Calculated properties

| Compound | Space group | System | Functional | Remark | Result |
|---|---|---|---|---|---|
| rhombohedral KZrTe₂(11-20) slab | No. 160 | 8.1 Å film | DFT-HSE06 | doubtful: it includes the strain energy of another functional's geometry | surface energy γ 0.30 J m-2 |
| orthorhombic UMoB₄ | No. 65 | U-site Ta (Ta_U), 1 in 4 | DFT-r2SCAN | doubtful | net spin magnetic moment per cell 3.657 μB |
| rhombohedral Zn₃Al | No. 166 | - | DFT-r2SCAN | - | a-axis length 2.817 Å; c-axis length 25.86 Å; density 6.254 g/cm3; mean distance to the closest neighbouring atom 2.687 Å; closest atom–atom distance 2.673 Å |
| tetragonal Ta₄Pt₅Zn(1 0 1) slab | No. 123 | 11.1 Å film | r2SCAN+SOC | - | D(E) averaged from about 0.2 eV below to about 0.2 eV above EF 0.611 states/eV per atom |
| AuSnSb | F-43m | neutral Au interstitial, 24-atom cell, from the pure elements | DFT-HSE06 | doubtful: it includes the strain energy of another functional's geometry | energy of formation 0.76 eV |
| tetragonal Sc₄HfNi₅(1 1 0) slab | No. 123 | 8.8 Å film | DFT-HSE06 | - | work function Φ 3.51 eV |
| tetragonal Be₁₂Mo | No. 139 | neutral Mo-on-Be antisite (Mo_Be) (12-fold site), 52-atom cell, Mo-rich | DFT-HSE06 | doubtful: it includes the strain energy of another functional's geometry | energy of formation 3.51 eV |
| orthorhombic Mg₄Sn₃(1 0 0) slab | No. 71 | 8.1 Å film | DFT-r2SCAN | - | surface energy γ 0.62 J m-2 |
| BaSrGe2 | Pmc21 | (010) surface, 12.5 Å film | DFT-r2SCAN | - | work function Φ 2.50 eV |
| tetragonal Pd₉CuIn₂ | No. 123 | - | MN15-L | - | D(E) averaged from about 0.4 eV below to about 0.4 eV above EF 0.716 states/eV per atom |
| monoclinic Zr₂TiN₂(1 0 0) slab | No. 12 | 9.2 Å film | DFT-PBEsol | - | surface energy γ 2.77 J m-2 |
| thortveitite-type indium digermanate | - | Ge-site B (B_Ge), 1 in 6 | DFT (LDA) | doubtful: it includes the strain energy of another functional's geometry | energy of substitution 0.13 eV |
| trigonal PtSeTe | No. 164 | neutral Te-on-Se antisite (Te_Se) (site 1 of 2), 36-atom cell | DFT-r2SCAN | - | D(E) averaged from about 0.4 eV below to about 0.4 eV above EF 0.334 states/eV per atom |
| tetragonal IrAuSn₄(1 0 1) slab | No. 123 | 3.8 Å film | HISS | - | work function Φ 4.42 eV |
| tetragonal B₃N₂As | No. 119 | - | LAK | - | calculated band gap 1.53 eV |
| rhombohedral PdNi₇(11-20) slab | No. 166 | 6.3 Å film | DFT-r2SCAN | - | surface energy γ 2.22 J m-2 |
| tetragonal MgCd₂HgSe₄ | No. 121 | - | DFT-PBEsol | - | G_VRH 14.90 GPa; polycrystalline Young's modulus (Hill) 40.70 GPa; C11 61.22 GPa; C12 44.52 GPa |
| hexagonal TiRhAs(10-10) slab | No. 189 | 16.7 Å film | DFT-r2SCAN | - | surface energy γ 1.99 J m-2 |
| monoclinic Sr₃Zn₂Sn₄(0 1 0) slab | No. 12 | 9.3 Å film | DFT-r2SCAN | - | mean distance to the closest neighbouring atom 2.913 Å; slab thickness d between the centres of the outermost atoms 7.699 Å; closest atom–atom distance 2.662 Å |
| monoclinic ordered MoS₀.₅Te₁.₅ | No. 12 | two-dimensional crystal, 3 layers | rVV10 | - | cleaving energy 0.47 J m-2 |
| tetragonal Na₂Fe₂OSe₂(1 0 0) slab | No. 139 | 4.0 Å film | PBEsol+DMFT | - | maximum dynamically screened moment of a d shell in the paramagnetic state 3.455 μB; max. instantaneous d moment 3.521 μB |
| layered perovskite SRO214(0 0 1) slab | - | 12.7 Å film | DFT (LDA) | - | D(E) averaged from about 0.2 eV below to about 0.2 eV above EF 0.473 states/eV per atom |
| hexagonal molybdenum digermanide (MoGe₂) | No. 180 | (0001) facet, 9.0 Å film | DFT-r2SCAN | - | mean distance to the closest neighbouring atom 2.529 Å; slab thickness d between the centres of the outermost atoms 6.975 Å; closest atom–atom distance 2.479 Å |
| rhombohedral PbCdSe₂ | No. 160 | Se-site P (P_Se) (3-fold site), 1 in 14 | SCAN+rVV10 | - | net spin magnetic moment per cell 1 μB; largest local magnetic moment (spin contribution) 0.287 μB |
| TiSi2-type RuAl₂ | - | Al-site Ga (Ga_Al), 1 in 32 | vdW-DF3-opt2 | doubtful: it includes the strain energy of another functional's geometry | energy of substitution 0.44 eV |
| hexagonal Cd₃S₂Te | No. 186 | neutral S monovacancy (V_S) (site 2 of 2), 48-atom cell, from the pure elements | MACE-MPA-0 (machine-learned potential) | - | energy of formation 2.59 eV |
| hexagonal NbVN₂ | No. 187 | N-site B (B_N) (next to 6 V), 1 in 24 | DFT-HSE06 | - | D(E) averaged from about 0.4 eV below to about 0.4 eV above EF 0.245 states/eV per atom |
| orthorhombic Zn₂CdTe₃(1 0 0) slab | No. 36 | 13.1 Å film | HISS | - | CBM depth below vacuum 3.28 eV |
| tetragonal CsCaHF₂ | No. 123 | - | MS0 | - | cell volume per atom 19.1 A^3/atom |
| rhombohedral FeAlF₆ | No. 148 | - | r2SCAN+rVV10 | - | largest local magnetic moment (spin contribution) 4.220 μB |
| SrMg2Rh | R3m | (11-20) surface, 4.6 Å film | r2SCAN+SOC | - | calculated band gap 0.00 eV |
| L12 Ni3Sn | Pm-3m | Be substituting for Ni, 1 in 24 | PET-OMat-S (machine-learned potential) | - | energy of substitution 0.22 eV |